formula & space group & system & functional & remark & result \\
\hline
Sn$_{2}$ZrHfS$_{8}$ & C2/m & +1% [010] uniaxial strain & MACE-MPA-0+D3(BJ) (machine-learned potential) & - & E$_{strained}$ − E$_{unstrained}$ 0.548 meV atom⁻¹; uniaxial stress (tension positive) 0.758 GPa \\
ZrOHCl & Pmm2 & -1.6% biaxial strain in the (001) plane & CHGNet 0.3.0 (machine-learned potential) & doubtful: it relaxed to a cell whose proportions differ from the given one's by over 8% & E$_{strained}$ − E$_{unstrained}$ 1.728 meV atom⁻¹; mean in-plane stress σ$_{∥}$ (positive = tensile) -1.594 GPa \\
CuPt-ordered AlInP$_{2}$ & R3m & +1.5% [11-20] uniaxial strain & GFN1-xTB (tight binding) & - & E$_{strained}$ − E$_{unstrained}$ 1.304 meV atom⁻¹; uniaxial stress (tension positive) 1.176 GPa \\
MoWSTe$_{3}$ & Imm2 & (010) biaxial strain, ε = -2% & rev-vdW-DF2 & doubtful & E$_{strained}$ − E$_{unstrained}$ 10.93 meV atom⁻¹ \\
Hf2Ti2C3N & R-3m & +3% uniaxial strain along [0001] & PET-OMAD-S (machine-learned potential) & - & E$_{strained}$ − E$_{unstrained}$ 11.59 meV atom⁻¹; uniaxial stress (tension positive) 11.30 GPa \\
InAlSb$_{2}$ & P-4m2 & +1.5% [001] uniaxial strain & DFT-LDA & - & E$_{strained}$ − E$_{unstrained}$ 1.001 meV atom⁻¹; uniaxial stress (tension positive) 0.710 GPa \\
Ti$_{3}$HfO$_{8}$ & P2 & (001) biaxial strain, ε = +3% & PET-OMAD-S+D3(BJ) (machine-learned potential) & - & E$_{strained}$ − E$_{unstrained}$ 18.60 meV atom⁻¹; mean in-plane stress σ$_{∥}$ (positive = tensile) 9.079 GPa \\
Al$_{5}$V & R-3c & (0001) biaxial strain, ε$_{∥}$ = +2%, ε$_{⊥}$ = 0 & PET-MAD-S 1.6 (machine-learned potential) & - & E$_{strained}$ − E$_{unstrained}$ 7.926 meV atom⁻¹; mean in-plane stress σ$_{∥}$ (positive = tensile) 4.051 GPa \\
WC-type VC & - & (0001) biaxial strain, ε$_{∥}$ = +2%, ε$_{⊥}$ = 0 & DFT-LDA & doubtful & E$_{strained}$ − E$_{unstrained}$ 14.23 meV atom⁻¹; mean in-plane stress σ$_{∥}$ (positive = tensile) 12.61 GPa \\
CdMgTe$_{2}$ & P-4m2 & -1.6% [001] uniaxial strain & DFT (PBEsol) & - & E$_{strained}$ − E$_{unstrained}$ 0.580 meV atom⁻¹; uniaxial stress (tension positive) -0.333 GPa \\
SnSiGe$_{2}$ & Cm & (001) biaxial strain, ε = +2% & WC & - & E$_{strained}$ − E$_{unstrained}$ 7.653 meV atom⁻¹; mean in-plane stress σ$_{∥}$ (positive = tensile) 2.312 GPa \\
Ge$_{2}$N$_{2}$O & Cmc2$_{1}$ & (100) biaxial strain, ε$_{∥}$ = +2%, ε$_{⊥}$ = 0 & PET-MAD-S 1.6 (machine-learned potential) & - & E$_{strained}$ − E$_{unstrained}$ 6.673 meV atom⁻¹; mean in-plane stress σ$_{∥}$ (positive = tensile) 3.963 GPa \\